w-AlN, antimony substituting for nitrogen, charge +2, spin 1, about Cs symmetry, nucleus: N with 4 Al at 1.87 to 1.91 Å, 2.99 Å from the atom with the most spin, mean of 2 alike
functional: r2SCAN on HSE06 geometries
e²Qq/h (¹⁴N): -0.41 MHz
atomic spin population (Voronoi partitioning): 0.123 electrons